DFT results

RaPbB₂O₆ in R3̄, rhombohedral; r2SCAN shifted to the HSE06 gap; refractive index at 589 nm (across c) 1.93; refractive index at 589 nm (along c) 1.81
RuCoLi₄O₆ in C2, monoclinic; r2SCAN+U shifted to the HSE06 gap; refractive index at 589 nm (perpendicular to the ab plane) 2.33; refractive index at 589 nm (along b) 2.54; refractive index at 589 nm (along a) 2.57
bismuthyl nitrate (BiO(NO₃)) in Aem2, orthorhombic; r2SCAN+rVV10 shifted to the HSE06 gap; refractive index at 589 nm (along a) 2.10; refractive index at 589 nm (along b) 2.19; refractive index at 589 nm (along c) 2.03
Cs₄Sb₂O₅ in Cm, monoclinic; r2SCAN+rVV10 shifted to the HSE06 gap; refractive index at 589 nm (at 19° from a) 1.84; refractive index at 589 nm (along b) 1.91; refractive index at 589 nm (at 29° from c) 1.91